Calculated properties

Calculations on O6 Sn1 Sr2 Zr1 (I4/m) with MACE-MPA-0+D3(BJ) (machine-learned potential) (remark: without LO-TO splitting) yield a highest optical phonon frequency at Γ of 749 cm-1.
Calculations on Bi1 Sb1 Se1 Te2 (R3m) with PET-MAD-S 1.6+D3(BJ) (machine-learned potential) (remark: without LO-TO splitting) yield a highest optical phonon frequency at Γ of 175 cm-1.
Calculations on Ag1 Cl4 In1 (C2/m) with PET-OMat-S+D3(BJ) (machine-learned potential) (remark: without LO-TO splitting) yield a highest optical phonon frequency at Γ of 280 cm-1.
With MEAM (force field), we obtain for CoCu2 (Fm-3m) (remark: without LO-TO splitting) a highest optical phonon frequency at Γ of 275 cm-1.
Calculations on Cd2 Hg1 S1 Se2 (Imm2) with PBEsol (remark: without LO-TO splitting) yield a highest optical phonon frequency at Γ of 253 cm-1.
Calculations on ordered Hf0.5Ti0.5N (P-6m2) with PET-MAD-S 1.6 (machine-learned potential) (remark: without LO-TO splitting) yield a highest optical phonon frequency at Γ of 682 cm-1.
With rigid-ion Morse (force field), we obtain for ordered Ba0.5Sr0.5ZrO3 (I-42m) (remark: without LO-TO splitting) a highest optical phonon frequency at Γ of 943 cm-1.
Calculations on O8 Pb1 Sn3 (Cmmm) with SevenNet-0 (machine-learned potential) (remark: without LO-TO splitting) yield a highest optical phonon frequency at Γ of 665 cm-1.
Calculations on Hf3C2N (I4/mmm) with PET-MAD-S 1.6 (machine-learned potential) (remark: without LO-TO splitting) yield a highest optical phonon frequency at Γ of 599 cm-1.
Calculations on C1 Si9 (Imm2) with Tersoff (force field) (remark: without LO-TO splitting) yield a highest optical phonon frequency at Γ of 820 cm-1.
With PET-OMat-S (machine-learned potential), we obtain for C5 Nb1 Ta3 Ti1 (Imm2) (remark: without LO-TO splitting) a highest optical phonon frequency at Γ of 634 cm-1.
Calculations on ZrNiSi2 (Pmn21) with PET-OMat-S (machine-learned potential) (remark: without LO-TO splitting) yield a highest optical phonon frequency at Γ of 404 cm-1.
Calculations on Al1 As3 Ga1 In1 (Imm2) with PET-OMat-S (machine-learned potential) (remark: without LO-TO splitting) yield a highest optical phonon frequency at Γ of 348 cm-1.
With MACE-MPA-0 (machine-learned potential), we obtain for As2 Fe1 Pd1 Se2 (P21) (remark: without LO-TO splitting) a highest optical phonon frequency at Γ of 231 cm-1.
Calculations on Ag2 Al2 Cu1 (C2/m) with PBE (remark: without LO-TO splitting) yield a highest optical phonon frequency at Γ of 278 cm-1.
Calculations on Ni2PAs (P-6m2) with PET-OMat-S (machine-learned potential) (remark: without LO-TO splitting) yield a highest optical phonon frequency at Γ of 301 cm-1.
Calculations on Mo5 W2 (C2/m) with MACE-MPA-0 (machine-learned potential) (remark: without LO-TO splitting) yield a highest optical phonon frequency at Γ of 249 cm-1.
With PET-MAD-S 1.6 (machine-learned potential), we obtain for Hf1 Mo1 O5 (Pmn21) (remark: without LO-TO splitting) a highest optical phonon frequency at Γ of 960 cm-1.
With PBE, we obtain for InGaS3 (Cm) (remark: without LO-TO splitting) a highest optical phonon frequency at Γ of 385 cm-1.
Calculations on ordered InBr0.5I0.5 (Amm2) with LDA (remark: without LO-TO splitting) yield a highest optical phonon frequency at Γ of 105 cm-1.
With PBE+D3(BJ), we obtain for ordered Cd0.5Zn0.5Cl2 (P2/m) (remark: without LO-TO splitting) a highest optical phonon frequency at Γ of 245 cm-1.
With LDA, we obtain for CdHgSSe (P3m1) (remark: without LO-TO splitting) a highest optical phonon frequency at Γ of 261 cm-1.
With PET-OMAD-S+D3(BJ) (machine-learned potential), we obtain for ordered W0.5Mo0.5STe (Cm) (remark: without LO-TO splitting) a highest optical phonon frequency at Γ of 409 cm-1.
Calculations on HfTiB2 (Pmn21) with PET-OMat-S (machine-learned potential) (remark: without LO-TO splitting) yield a highest optical phonon frequency at Γ of 718 cm-1.
With PET-OMat-S (machine-learned potential), we obtain for ordered W0.5Mo0.5Si2 (Cmme) (remark: without LO-TO splitting) a highest optical phonon frequency at Γ of 430 cm-1.
With PBE, we obtain for As2 Ga1 In2 P1 (P3m1) (remark: without LO-TO splitting) a highest optical phonon frequency at Γ of 324 cm-1.
With PBE, we obtain for Ga1 O3 Sc1 (C2/m) (remark: without LO-TO splitting) a highest optical phonon frequency at Γ of 698 cm-1.
Calculations on Ru2GeSi (P4/mmm) with PET-OMat-S (machine-learned potential) (remark: without LO-TO splitting) yield a highest optical phonon frequency at Γ of 399 cm-1.
With PET-OMAD-S (machine-learned potential), we obtain for Ti2SiGe (C2/m) (remark: without LO-TO splitting) a highest optical phonon frequency at Γ of 375 cm-1.
With PET-OMat-S+D3(BJ) (machine-learned potential), we obtain for a two-dimensional crystal of platinum disulfide (P-3m1) (2-layer-thick film) (remark: without LO-TO splitting) a highest optical phonon frequency at Γ of 344 cm-1.
Calculations on Co3 Ni1 (P4/mmm) with MEAM (force field) (remark: without LO-TO splitting) yield a highest optical phonon frequency at Γ of 288 cm-1.
With PBE+D3(BJ), we obtain for ordered InSe0.5S0.5 (R3m) (remark: without LO-TO splitting) a highest optical phonon frequency at Γ of 264 cm-1.